Computed values

When monoclinic AsB₃O₆ [No. 5] is calculated with r2SCAN, the conduction-band effective mass is 1.25 mₑ. We ran PBE on monoclinic Na₂NbO₆Ta [No. 8] and found that its calculated VBM–CBM gap is 2.2 eV. When orthorhombic NbSi₄Ti [No. 38] is calculated with MACE-MPA-0 (machine-learned potential), the lowest optical phonon frequency at Γ (imaginary shown as negative) is 123.9 cm-1. We ran MACE-MPA-0 (machine-learned potential) on monoclinic Nb₂O₈TiV [No. 8] (under biaxial strain of -2.4% in the (001) plane) and found that its E_strain is 12.47 meV/atom and its mean in-plane stress σ∥ (positive = tensile) is -6.311 GPa.